Calculated properties

| crystal | space group | method | remark | result |
|---|---|---|---|---|
| Zr5Ge2Sb2 | #63 | r²SCAN | - | density 7.60 g/cm³; energy above competing phases 2 meV/atom; cohesive energy 5.49 eV/atom; states at Fermi level 0.38 per eV per atom |
| KAg2AsO4 | #121 | r²SCAN | - | calculated band gap 0.6 eV |
| (102) CuHg2InS4 surface | #82 | r2SCAN+rVV10 | - | surface energy 0.5 J/m² |
| Ba3Ge4Ta6O26 | P-62m | r²SCAN | - | formation energy -2.8 eV per atom |
| chalcopyrite ZnSnP2 | #122 | r2SCAN+rVV10 | - | shear modulus 44 GPa; Young's modulus 110 GPa |
| Cd2ZnSe2S | Cmc21 | DD-RSH-CAM with spin-orbit coupling | - | calculated excess of the least direct gap over the band gap by DD-RSH-CAM 0.00 eV |
| In2Al4O9 | #165 | HSE | - | calculated least direct gap 5.15 eV |
| BaIrAs | #198 | r²SCAN | - | shear modulus 28 GPa; Young's modulus 75 GPa |
| Nd8Cr7OsO24 | #2 | r2SCAN+U | 4f moments left out | largest atomic moment 2.39 μB; magnetisation 0.05 T; lead of parallel spins over the best other order -37.7 meV per magnetic atom |
| spinel MgSc2Se4 | Fd-3m | HSE | - | bulk modulus in HSE06 62 GPa; shear modulus in HSE06 23 GPa; Young's modulus in HSE06 62 GPa |
| Ca7CdTi8Te8O48 | #149 | r2SCANh | - | calculated band gap 4.0 eV |
| NbTe4 | #124 | r²SCAN | - | magnetic moment 0.0 μB per atom |
| ScPt2Si | #62 | r²SCAN | - | formation energy -1.2 eV per atom |
| HgSn3SbP | #11 | r2SCAN+rVV10 | - | shear modulus 15 GPa; Young's modulus 39 GPa |
| (001) C6N4 surface | #14 | r2SCAN+rVV10 | - | surface energy 0.1 J/m² |
| MgIrF6 | #148 | r²SCAN | - | bulk modulus 32 GPa |